{"compound": "AgCuSn2", "space_group": "Pnnm", "method": "SCAN", "remark": "doubtful: it includes the strain energy of another functional's geometry", "formation enthalpy [eV per atom]": 0.07}
{"compound": "orthorhombic Al₂ScYN₄", "space_group": "Cmmm", "method": "PET-MAD-S 1.6 (machine-learned potential)", "formation enthalpy [eV per atom]": -1.44}
{"compound": "cubic Fe₂Cr₃B", "space_group": "P4₁32", "method": "GGA-PBE", "formation enthalpy [eV per atom]": 0.09}
{"compound": "hexagonal ReMo₂SnS₈", "space_group": "P6̄m2", "method": "PET-OMat-S (machine-learned potential)", "remark": "doubtful: it includes the strain energy of another functional's geometry", "formation enthalpy [eV per atom]": -0.44}
{"compound": "orthorhombic ordered SnS₀.₅Se₀.₅", "space_group": "Pmm2", "method": "GGA-PBE", "formation enthalpy [eV per atom]": -0.41}
{"compound": "InCuO", "space_group": "Cmme", "method": "GGA-PBE", "formation enthalpy [eV per atom]": -0.48}
{"compound": "monoclinic SnGaInO₅", "space_group": "P2/m", "method": "SevenNet-l3i5 (machine-learned potential)", "formation enthalpy [eV per atom]": -1.69}
{"compound": "orthorhombic HfGeO₄", "space_group": "Cmmm", "method": "GGA-PBEsol", "formation enthalpy [eV per atom]": -2.65}
{"compound": "trigonal Al₂BiLaO₆", "space_group": "P3̄m1", "method": "SCAN", "remark": "doubtful: it includes the strain energy of another functional's geometry", "formation enthalpy [eV per atom]": -2.74}
{"compound": "monoclinic MoW₂NbSi₈", "space_group": "P2/m", "method": "GGA-PBE", "formation enthalpy [eV per atom]": -0.41}
{"compound": "Au3Pd5Sn8", "space_group": "Pm", "method": "MACE-MPA-0 (machine-learned potential)", "formation enthalpy [eV per atom]": -0.39}
{"compound": "trigonal AuAgBr₂", "space_group": "P3m1", "method": "PET-MAD-S 1.6 (machine-learned potential)", "remark": "doubtful: it includes the strain energy of another functional's geometry", "formation enthalpy [eV per atom]": -0.24}